First-principles data

crystal & space group & case & functional & remark & formation enthalpy [eV] & measured \\
\hline
orthorhombic PtPd$_{2}$Ni$_{3}$Si$_{3}$ & Amm2, #38 & neutral missing palladium atom, 36-atom host supercell, chemical potentials taken from the elemental phases & MACE-MPA-0 (machine-learned potential) & - & 1.5 & - \\
orthorhombic HfZr$_{2}$MoB$_{8}$ & Pmmm, #47 & neutral molybdenum-on-zirconium antisite (site 1 of 2), 24-atom host supercell, chemical potentials taken from the elemental phases & SevenNet-l3i5 (machine-learned potential) & - & 2.1 & - \\
cubic Nb & Im$\bar{3}$m, #229 & neutral niobium vacancy, 32-atom host supercell, chemical potentials taken from the elemental phases & SevenNet-0 (machine-learned potential) & - & 2.8 & Nb (bcc, Im-3m): vacancy formation energy = 2.65 eV \\
rhombohedral Al$_{4}$P$_{2}$AsSb & R3m, #160 & neutral arsenic-on-aluminum antisite (next to 4 P), 32-atom host supercell, chemical potentials taken from the elemental phases & WC & doubtful: it includes the strain energy of another functional's geometry & 2.3 & - \\